| Compound | Space group | Method | ΔSO (r2SCAN+SOC) [eV] | r²SCAN spin-splitting energy ΔE at the VBM [meV] | Linear spin-splitting coefficient at the valence band maximum (r2SCAN) [eV Å] | Relative weight of the Rashba component in the r2SCAN valence-band-edge spin texture [%] | Fraction of the valence-band-edge spin texture along a single axis (r2SCAN) [%] |
|---|---|---|---|---|---|---|---|
| ZnBe2Se3 | Cc | r2SCAN with spin-orbit coupling | 0.407 | 0.000 | 0.07 | 97 | 51 |
| chalcopyrite copper aluminum ditelluride | - | r2SCAN with spin-orbit coupling | 0.486 | 0.000 | 0.12 | 0.00 | 50 |